First-principles data

crystal & symmetry & system & theory & result \\
\hline
BaSi2 & P4332 & (310) surface & r²SCAN & surface energy σ 0.77 J/m² \\
O3SrZn2 & Immm & - & r2SCAN+rVV10 & net spin moment 0.00 μB/atom \\
AgCdInSe3 & Cc & - & r2SCAN+rVV10 & elastic shear modulus 13 GPa; tensile modulus 36 GPa \\
Hf5Rh3 & P63/mcm & - & r²SCAN & net spin moment 0.00 μB/atom \\
IrO3 & R-3c & - & r²SCAN & formation energy from the elements -0.61 eV/atom \\
Sc3ZrN4 & Cmmm & - & r2SCAN+rVV10 & specific surface energy of the easiest face in its most favourable termination 1.68 J/m² \\
Pd3Cu13 & Amm2 & - & r²SCAN & elastic shear modulus 54 GPa; tensile modulus 145 GPa \\
Sr3Sc2O6 & I4/mmm & - & r2SCAN+rVV10 & net spin moment 0.00 μB/atom \\